{"compound": "amorphous HfO₂ bearing 6.7 OH groups per square nanometer", "system": "C atom (bonded to 3 H and N; one of 2 alike) of intact adsorbed SiMe3(NMe2), coverage 0.84 per nm²", "method": "r²SCAN ΔSCF on r²SCAN+rVV10 geometries", "remark": "not checked against measurements; one small patch, and a learned potential made the glass", "core-level C 1s binding-energy shift (relative to C bonded to 3 H and N in gaseous SiMe3(NMe2)) [eV]": -1.10, "initial-state part of the C 1s shift (relative to C bonded to 3 H and N in gaseous SiMe3(NMe2)) [eV]": 0.19, "final-state (screening) part of the C 1s shift (relative to C bonded to 3 H and N in gaseous SiMe3(NMe2)) [eV]": -1.29}